At the GGA-PBEsol level, substitutional Br on the Se site (site 1 of 2) in lanthanum iridium selenide LaIr4Se8 [R-3m] (on 1 of 16 sublattice sites) shows an energy of substitution of -0.43 eV.

According to HSE06 hybrid DFT, substitutional Cl on the S site (site 4 of 4) in GaIn3S4Te2 [Cm] (on 1 of 12 sublattice sites) has an energy of substitution of 0.20 eV.

According to GGA-PBEsol, substitutional Cd on the In site in Cu5In intermetallic [P-62m] (on 1 of 6 sublattice sites) (remark: doubtful) has an energy of substitution of 0.14 eV.

According to r2SCAN meta-GGA, V substituting for Mo (14-fold site) in Ta2Mo3 [I4/mmm] (1 in 15) has an energy of substitution of 0.24 eV.

According to PET-OMAD-S (machine-learned potential), substitutional Ga on the Pt site (site 1 of 2) in titanium platinum selenide TiPt4Se10 [P-3m1] (on 1 of 12 sublattice sites) (remark: doubtful: it includes the strain energy of another functional's geometry) has an energy of substitution of -0.11 eV.

At the HSE06 hybrid DFT level, Ga substituting for Co in CoAl11 [P-3m1] (1 in 4) (remark: doubtful) shows an energy of substitution of 1.53 eV.

According to r2SCAN meta-GGA, substitutional F on the O site (site 4 of 4) in strontium calcium tin oxide SrCaSn2O6 [Pmn21] (on 1 of 24 sublattice sites) has an energy of substitution of 0.21 eV.

According to GGA-PBEsol, Zn substituting for In in Hf6RuIn2 [P-62m] (1 in 6) has an energy of substitution of 0.39 eV.

At the GGA-PBEsol level, substitutional Zn on the Zr site in tetragonal O2Zr (on 1 of 8 sublattice sites) shows an energy of substitution of 10.42 eV.

According to GGA-PBEsol, substitutional Al on the Sn site in Ti4CoSn intermetallic [P4/mcc] (on 1 of 4 sublattice sites) has an energy of substitution of -0.30 eV.

At the HSE06 hybrid DFT level, Sr substituting for Ta in wolframite-type GaTaO4 [P2/c] (1 in 4) (remark: doubtful: it includes the strain energy of another functional's geometry) shows an energy of substitution of 7.90 eV.

At the r2SCAN meta-GGA level, Pd substituting for Ir in B2 IrAl [Pm-3m] (1 in 16) shows an energy of substitution of 0.67 eV.

According to r2SCAN meta-GGA, substitutional Rh on the Al site in nickel aluminum oxide NiAl2O4 [I41/amd] (on 1 of 8 sublattice sites) (remark: doubtful: the cells may be in different spin or electronic states, so their differences needn't come from the stated change) has an energy of substitution of 3.75 eV.

According to r2SCAN meta-GGA, substitutional Lu on the Nb site in L12 NbRu3 (on 1 of 8 sublattice sites) (remark: doubtful) has an energy of substitution of 0.89 eV.

According to HSE06 hybrid DFT, substitutional Sn on the Ge site in GeO4Zn2 [I41/amd] (on 1 of 4 sublattice sites) (remark: doubtful: it includes the strain energy of another functional's geometry) has an energy of substitution of 0.86 eV.

According to GGA-PBEsol, Pb substituting for Al in InAlSb2 [R3m] (1 in 7) has an energy of substitution of 0.92 eV.